Calculated properties

r²SCAN+rVV10 gives the etch step (*Ge)GeF3 + HF(g) + H2O(g) → *GeH + GeF4(g) + H2O(g) (HF breaking the last Ge-Ge back bond, with H2O as the proton's relay; once the site has reacted with 2 HF) on hydrogen-terminated germanium (111) with one Ge-H bond per top-layer atom (cell area 1.25 nm²) (remark: may include the relief of strain in an etched pit; other bonds change too; the product probably lies well above its usual form) a zero-point vibrational energy (ZPVE) correction to the reaction energy, with reactants and products at infinite separation of -0.03 eV.